WS3 in P-421m; PET-MAD-S 1.6 (machine-learned potential) (remark: doubtful); energy relative to the P6/mmm phase: -154.1 meV/atom